Calculations on TaNbCrRu (F-43m, cubic) with r2SCAN yield a stiffness matrix element C11 of 470 GPa, a stiffness matrix element C12 of 139 GPa and a stiffness matrix element C44 of 78.3 GPa.
Calculations on Mg8Ag6In (R-3, rhombohedral) with r2SCAN yield a product of resistivity and electron mean free path along the least favourable axis of 14.5 ×10⁻¹⁶ Ω m².